DFT results

| Crystal | Symmetry | System | Functional | Remark | Result |
|---|---|---|---|---|---|
| PbGaAlTe4 | I222, no. 23 | - | DFT (LDA) | doubtful: it includes the strain energy of another functional's geometry | enthalpy of formation -0.30 eV/atom |
| Ge3Si3N8 | R3, no. 146 | +1.5% uniaxial deformation along [0001] | DFT-PBE | - | lattice constant a 9.413 Å; c-axis lattice parameter 5.883 Å; theoretical density 4.571 g/cm^3; mean distance to the closest neighbouring atom 1.778 Å; minimum first-shell distance around Si 1.748 Å; first-shell Si bond distance (max.) 1.798 Å |